DFT results

1. Rb2NbSeBr5 (I4mm): r²SCAN (remark: doubtful) electron effective mass 1.47 mₑ
2. Ca3CdO4 (Pmmm): GGA-PBEsol lowest zone-centre optic mode frequency (negative when imaginary) 106.1 cm⁻¹, mean clamped-ion dielectric constant 4.362, directionally averaged long-wavelength refractive index 2.089
3. Co3PtN (Pm-3m), (001)-plane biaxial strain: -1%: vdW-DF-cx magnetic moment 1.0 μB per atom
4. NaRbSe (P4/nmm): vdW-DF-cx atomic volume 33 A^3/atom
5. Al4As3Sb (R3m): r²SCAN atomic volume 24 A^3/atom
6. AgBiF4 (I41/amd), (001)-plane biaxial strain: +0.8%: r²SCAN calculated minimum direct energy gap 3.517 eV
7. CdAlGaSe3Te (P1): r²SCAN longest Ga–neighbour distance in the first coordination sphere 2.612 Å
8. Bi2TaNbO8 (C2): SevenNet-0 (machine-learned potential) atomic volume 14 A^3/atom
9. Sn3Pb5 (P-43m): SCAN atomic volume 38 A^3/atom
10. bromellite (beryllium oxide): G0W0+BSE refractive index at 589 nm including excitonic effects 1.746 [experimental value: refractive index = 1.724 (at 589 nm)]
11. ReNiPdSe6 (P312): r²SCAN+rVV10 (remark: without LO-TO splitting) top zone-centre optical mode 239 cm⁻¹
12. HfAuGa (F-43m), (001)-plane biaxial strain: +1%: TM atomic volume 20 A^3/atom
13. Zn2AlBiO6 (R3), -3% biaxial strain in (11-20), no Poisson relaxation: PET-OMat-S (machine-learned potential) total energy per atom referenced to zero strain 21.80 meV/atom, mean biaxial stress (tension positive) -10.96 GPa
14. CuSn2Sb (R3m): GGA-PBEsol E_form 0.1 eV per atom
15. In4GaAsSb4 (Imm2), under 1.5 GPa pressure: r²SCAN (remark: without LO-TO splitting) top zone-centre optical mode 215 cm⁻¹
16. arsenic nitride (C2/m): HSE06+D3(BJ) atomic volume 23 A^3/atom